Calculated properties

formula, space group, case, method, remark, substitution energy [eV]
Ge3N4, I-43d, "O substituting for N, 1 in 16", rSCAN, doubtful: it includes the strain energy of another functional's geometry, -0.31
ordered Mo0.5W0.5Se2, P-3m1, "Sb_W center, sublattice concentration 1/6", MACE-MPA-0+D3(BJ) (machine-learned potential), -, 3.71
ordered Sn0.5Ge0.5, P3m1, "As_Ge center (site 2 of 3), sublattice concentration 1/12", DFT (PBE), doubtful: it includes the strain energy of another functional's geometry, 0.12
wurtzite InN, P63mc, "Si substituting for N, under -1.5% of biaxial strain in the (0001) plane, 1 in 18", DFT (PBEsol), -, 3.44